Compound & Space group & Case & Functional & Minimum interatomic distance r$_{min}$ for Co-Co pairs [Å] & Minimum Co–Ru nearest-neighbor distance [Å] & Minimum interatomic distance r$_{min}$ for Ru-Ru pairs [Å] \\
\hline
Ru & P63/mmc & randomly placed Co atoms on Ru sites, 3.1 per 100 lattice sites, begun with parallel moments & DFT (PBEsol) & 2.60 & 2.58 & 2.59 \\